molybdenum(IV) selenide (MoSe₂), atomically thin sheet, two monolayers stacked with a 180° twist, selenium over hollow sites by PBE+D3(BJ) → calculated band gap 1.16 eV
α-caesium lead bromide by HSE06@PBE (remark: doubtful: the k-mesh, or the interpolation on it, may be too coarse) → calculated band gap 1.94 eV
Re₆GaIr in P4/nmm, no. 129, superlattice, 2/2 stacking by PET-OMat-S (machine-learned potential) → energy of formation 0.07 eV per atom
SnGeSeS in Pm, no. 6, superlattice, 3/3 stacking by GGA-PBE (remark: doubtful: differences from other cells or methods may come from unequal k-meshes, smearings or other settings) → mean distance to the nearest neighbour 2.672 Å